formula; space group; theory; result
monoclinic scandium magnesium nitride (Sc₃MgN); Cm, #8; r²SCAN; "states at the Fermi level per eV per atom of its element (Sc 3d) 1.00; states at the Fermi level per eV per atom of its element (N 2p) 0.051"
tetragonal Cr-Ni-Cu compound CrNi₁₄Cu; P4/mmm, #123; r²SCAN; "states at the Fermi level per eV per atom of its element (Cr 3d) 1.03; states at the Fermi level per eV per atom of its element (Ni 3d) 1.08; states at the Fermi level per eV per atom of its element (Cu 3d) 0.30"
hexagonal La-Co-Al compound LaCo₂Al₉; P6/mmm, #191; r²SCAN; "states at the Fermi level per eV per atom of its element (La 5d) 0.92; states at the Fermi level per eV per atom of its element (La 4f) 0.093; states at the Fermi level per eV per atom of its element (Co 3d) 0.50; states at the Fermi level per eV per atom of its element (Al 3p) 0.094"
orthorhombic titanium chromium silicide (Ti₂Cr₄Si₅); Ibam, #72; r²SCAN; "states at the Fermi level per eV per atom of its element (Ti 3d) 0.77; states at the Fermi level per eV per atom of its element (Cr 3d) 0.98; states at the Fermi level per eV per atom of its element (Si 3p) 0.073"
tetragonal Hf-Zr-Ag compound Hf₃ZrAg₂; P4mm, #99; r²SCAN; "states at the Fermi level per eV per atom of its element (Hf 5d) 0.33; states at the Fermi level per eV per atom of its element (Zr 4d) 0.38; states at the Fermi level per eV per atom of its element (Ag 4d) 0.029"
Au3GeBi; Imma; r²SCAN; "states at the Fermi level per eV per atom of its element (Au 5d) 0.091; states at the Fermi level per eV per atom of its element (Ge 4s) 0.080; states at the Fermi level per eV per atom of its element (Ge 4p) 0.44; states at the Fermi level per eV per atom of its element (Bi 6s) 0.015; states at the Fermi level per eV per atom of its element (Bi 6p) 0.35"
Ba2CuIO6; I4/mmm; r²SCAN; "states at the Fermi level per eV per atom of its element (Ba 5d) 0.001; states at the Fermi level per eV per atom of its element (Cu 3d) 0.84; states at the Fermi level per eV per atom of its element (I 5p) 0.011; states at the Fermi level per eV per atom of its element (O 2p) 0.048"
trigonal hafnium zirconium nitride (HfZr₃N₂); P-3m1, #164; r²SCAN; "states at the Fermi level per eV per atom of its element (Hf 5d) 0.87; states at the Fermi level per eV per atom of its element (Zr 4d) 0.84; states at the Fermi level per eV per atom of its element (N 2p) 0.12"
Ag2InSnTe4; I-42m; r²SCAN+rVV10; states at the Fermi level per eV per atom of its element (Te 5p) 0.44
tetragonal La-Pd-In compound La₃PdIn₁₂; P4/mmm, #123; r²SCAN; "states at the Fermi level per eV per atom of its element (La 5d) 0.57; states at the Fermi level per eV per atom of its element (La 4f) 0.13; states at the Fermi level per eV per atom of its element (Pd 4d) 0.32; states at the Fermi level per eV per atom of its element (In 5s) 0.089; states at the Fermi level per eV per atom of its element (In 5p) 0.31"
Ba2AuZnGe2; P-6m2; r²SCAN; "states at the Fermi level per eV per atom of its element (Ba 5d) 0.39; states at the Fermi level per eV per atom of its element (Au 5d) 0.22; states at the Fermi level per eV per atom of its element (Zn 3d) 0.011; states at the Fermi level per eV per atom of its element (Ge 4s) 0.018; states at the Fermi level per eV per atom of its element (Ge 4p) 0.94"
monoclinic Ba-Ag-Au compound Ba₄Ag₂Au₅; P2/m, #10; r²SCAN; "states at the Fermi level per eV per atom of its element (Ba 5d) 0.41; states at the Fermi level per eV per atom of its element (Ag 4d) 0.019; states at the Fermi level per eV per atom of its element (Au 5d) 0.023"
Pd5Pt2Cu; I4/mmm; r²SCAN; "states at the Fermi level per eV per atom of its element (Pd 4d) 1.60; states at the Fermi level per eV per atom of its element (Pt 5d) 1.69; states at the Fermi level per eV per atom of its element (Cu 3d) 0.41"
tetragonal V-W-Ru compound V₃WRu₂; P4/mmm, #123; r²SCAN; "states at the Fermi level per eV per atom of its element (V 3d) 0.98; states at the Fermi level per eV per atom of its element (W 5d) 0.17; states at the Fermi level per eV per atom of its element (Ru 4d) 0.46"
tetragonal V-Co-Rh compound V₂Co₂Rh; P4/mbm, #127; r²SCAN; "states at the Fermi level per eV per atom of its element (V 3d) 0.66; states at the Fermi level per eV per atom of its element (Co 3d) 0.55; states at the Fermi level per eV per atom of its element (Rh 4d) 0.53"
orthorhombic Pt-In-Ga compound Pt₂InGa₃; Pmc2₁, #26; r²SCAN; "states at the Fermi level per eV per atom of its element (Pt 5d) 0.24; states at the Fermi level per eV per atom of its element (In 5s) 0.10; states at the Fermi level per eV per atom of its element (In 5p) 0.21; states at the Fermi level per eV per atom of its element (Ga 4s) 0.11; states at the Fermi level per eV per atom of its element (Ga 4p) 0.22"
CaSc2Pd4Ga; R-3m; r²SCAN; "states at the Fermi level per eV per atom of its element (Ca 3d) 0.40; states at the Fermi level per eV per atom of its element (Sc 3d) 0.87; states at the Fermi level per eV per atom of its element (Pd 4d) 0.19; states at the Fermi level per eV per atom of its element (Ga 4s) 0.093; states at the Fermi level per eV per atom of its element (Ga 4p) 0.70"
monoclinic copper platinum telluride (CuPtTe₄); P2/m, #10; r²SCAN+rVV10; "states at the Fermi level per eV per atom of its element (Cu 3d) 0.35; states at the Fermi level per eV per atom of its element (Pt 5d) 0.14; states at the Fermi level per eV per atom of its element (Te 5s) 0.015; states at the Fermi level per eV per atom of its element (Te 5p) 0.63"
PdCu3Ga8; Pm-3m; r²SCAN; "states at the Fermi level per eV per atom of its element (Pd 4d) 0.13; states at the Fermi level per eV per atom of its element (Cu 3d) 0.094; states at the Fermi level per eV per atom of its element (Ga 4s) 0.080; states at the Fermi level per eV per atom of its element (Ga 4p) 0.28"
tetragonal strontium nickel palladium phosphide (SrNiPdP₂); I-4m2, #119; r²SCAN; "states at the Fermi level per eV per atom of its element (Sr 4d) 0.25; states at the Fermi level per eV per atom of its element (Ni 3d) 0.76; states at the Fermi level per eV per atom of its element (Pd 4d) 0.30; states at the Fermi level per eV per atom of its element (P 3p) 0.31"
TaV2Ru3; P4/mmm; r²SCAN; "states at the Fermi level per eV per atom of its element (Ta 5d) 0.51; states at the Fermi level per eV per atom of its element (V 3d) 1.08; states at the Fermi level per eV per atom of its element (Ru 4d) 0.48"
monoclinic La-Mg-Sn compound La₃Mg₂Sn₄; C2/m, #12; r²SCAN; "states at the Fermi level per eV per atom of its element (La 5d) 0.81; states at the Fermi level per eV per atom of its element (La 4f) 0.060; states at the Fermi level per eV per atom of its element (Sn 5s) 0.018; states at the Fermi level per eV per atom of its element (Sn 5p) 0.20"
tetragonal La-Sc-Mg compound La₃ScMg₂; P4/mmm, #123; r²SCAN; "states at the Fermi level per eV per atom of its element (La 5d) 1.44; states at the Fermi level per eV per atom of its element (La 4f) 0.14; states at the Fermi level per eV per atom of its element (Sc 3d) 1.35"
monoclinic Y-Co-In compound Y₃Co₂In₃; C2/m, #12; r²SCAN; "states at the Fermi level per eV per atom of its element (Y 4d) 0.62; states at the Fermi level per eV per atom of its element (Co 3d) 0.40; states at the Fermi level per eV per atom of its element (In 5s) 0.016; states at the Fermi level per eV per atom of its element (In 5p) 0.26"
monoclinic Ge₂W₉O₂₇; Cm, #8; r²SCAN+U; "states at the Fermi level per eV per atom of its element (Ge 4s) 0.001; states at the Fermi level per eV per atom of its element (Ge 4p) 0.047; states at the Fermi level per eV per atom of its element (W 5d) 0.40; states at the Fermi level per eV per atom of its element (O 2p) 0.025"
tetragonal strontium zinc gallium germanide (Sr₂Zn₃GaGe₄); P-4m2, #115; r²SCAN; "states at the Fermi level per eV per atom of its element (Sr 4d) 0.11; states at the Fermi level per eV per atom of its element (Zn 3d) 0.009; states at the Fermi level per eV per atom of its element (Ga 4s) 0.063; states at the Fermi level per eV per atom of its element (Ga 4p) 0.071; states at the Fermi level per eV per atom of its element (Ge 4s) 0.034; states at the Fermi level per eV per atom of its element (Ge 4p) 0.22"
NaPdNp2S4; Cmcm; r²SCAN; "states at the Fermi level per eV per atom of its element (Pd 4d) 0.45; states at the Fermi level per eV per atom of its element (Np 6d) 0.080; states at the Fermi level per eV per atom of its element (Np 5f) 0.64; states at the Fermi level per eV per atom of its element (S 3p) 0.14"
BaCoP; P4/nmm; r²SCAN+rVV10; "states at the Fermi level per eV per atom of its element (Ba 5d) 0.53; states at the Fermi level per eV per atom of its element (Co 3d) 0.48; states at the Fermi level per eV per atom of its element (P 3p) 0.23"
Ba2PdPt3Ga4; P-4m2; r²SCAN; "states at the Fermi level per eV per atom of its element (Ba 5d) 0.48; states at the Fermi level per eV per atom of its element (Pd 4d) 0.25; states at the Fermi level per eV per atom of its element (Pt 5d) 0.31; states at the Fermi level per eV per atom of its element (Ga 4s) 0.079; states at the Fermi level per eV per atom of its element (Ga 4p) 0.56"
monoclinic Hf-Mo-Pt compound Hf₈MoPt₂; C2/m, #12; r²SCAN; "states at the Fermi level per eV per atom of its element (Hf 5d) 0.54; states at the Fermi level per eV per atom of its element (Mo 4d) 0.39; states at the Fermi level per eV per atom of its element (Pt 5d) 0.15"
triclinic CoCr₃(PO₄)₆; P1, #1; r²SCAN+U; "states at the Fermi level per eV per atom of its element (Co 3d) 0.12; states at the Fermi level per eV per atom of its element (Cr 3d) 0.67; states at the Fermi level per eV per atom of its element (P 3p) 0.009; states at the Fermi level per eV per atom of its element (O 2p) 0.24"
Ag3Sn4; C2/m; r²SCAN; "states at the Fermi level per eV per atom of its element (Ag 4d) 0.060; states at the Fermi level per eV per atom of its element (Sn 5s) 0.089; states at the Fermi level per eV per atom of its element (Sn 5p) 0.43"